DFT results

F<sub>4</sub>MgZn (I4<sub>1</sub>md) was studied in PBEsol, where its average high-frequency dielectric constant equals 2.306, its polarization-averaged long-wavelength refractive index equals 1.518 and its n<sub>e</sub> − n<sub>o</sub> equals 0.022. When F4MgZn (phase not stated) is measured, the refractive index is 1.41 (at 589 nm, greatest principal value).
Br<sub>3</sub>ClK<sub>4</sub> (Pm-3m) was studied in PBEsol, where its average high-frequency dielectric constant equals 2.555, its polarization-averaged long-wavelength refractive index equals 1.599 and its n<sub>e</sub> − n<sub>o</sub> equals 0.000.
ZnCdTe2 (P-4m2) was studied in LDA (remark: doubtful), where its average high-frequency dielectric constant equals 9.483 and its polarization-averaged long-wavelength refractive index equals 3.079.
Na<sub>4</sub>O<sub>8</sub>SSe (F222) was studied in PBEsol, where its average high-frequency dielectric constant equals 2.394 and its polarization-averaged long-wavelength refractive index equals 1.547.
Hf<sub>2</sub>O<sub>8</sub>SiSn (I-4m2) was studied in PBE, where its average high-frequency dielectric constant equals 4.308, its polarization-averaged long-wavelength refractive index equals 2.076 and its n<sub>e</sub> − n<sub>o</sub> equals 0.132.
Na2BaMgN2O8 (P-3) was studied in PBE, where its average high-frequency dielectric constant equals 2.946, its polarization-averaged long-wavelength refractive index equals 1.716 and its n<sub>e</sub> − n<sub>o</sub> equals -0.007.
Within PBE+D3(BJ), Al<sub>3</sub>GaSe<sub>2</sub>Te<sub>2</sub> (P3m1) (remark: doubtful) is found to have an average high-frequency dielectric constant of 7.975.
Within LDA, Br<sub>3</sub>Cl<sub>3</sub>Rb<sub>2</sub>Te (Fmm2) is found to have an average high-frequency dielectric constant of 4.318 and a polarization-averaged long-wavelength refractive index of 2.078.
Within r2SCAN, C<sub>4</sub>CsK<sub>3</sub>Pt<sub>2</sub> (P3m1) (remark: doubtful) is found to have an average high-frequency dielectric constant of 6.402.
Within PBE, F<sub>4</sub>LiNa<sub>3</sub> (Pm-3m) is found to have an average high-frequency dielectric constant of 1.889, a polarization-averaged long-wavelength refractive index of 1.374 and a n<sub>e</sub> − n<sub>o</sub> of 0.000.
GeHfO<sub>8</sub>Si<sub>2</sub> (Pmmm) was studied in PBE, where its average high-frequency dielectric constant equals 4.252 and its polarization-averaged long-wavelength refractive index equals 2.062.
AlF<sub>6</sub>Ga (R-3) was studied in PBE, where its average high-frequency dielectric constant equals 2.106, its polarization-averaged long-wavelength refractive index equals 1.451 and its n<sub>e</sub> − n<sub>o</sub> equals 0.003.